Simulation summary

2H-MoTe2:O (P63/mmc, [O] = 2.6×10²⁰ cm⁻³, 1% of Te sites) (bulk layered host at its undoped r2SCAN+rVV10 lattice constants, regularly spaced neutral dopants, without spin-orbit effects) was studied in r2SCAN on r2SCAN+rVV10 geometries (remark: not checked against measurements), where its number of free carriers per dopant atom in the host bands equals 0.00.